Simulation summary

Calculations on the S-Nb pair (SO–NbHf) in baddeleyite-type hafnium oxide (charge -1, spin 1, on the O site with 3 Hf at a mean 2.08 Å, about C1 symmetry, nucleus: O with 2 Hf at 2.02 to 2.05 Å and 1 Nb at 2.16 Å, 2.16 Å from the atom with the most spin) with r2SCAN on HSE06 geometries yield a net spin on the atom (in its Voronoi cell) of 0.058 electrons.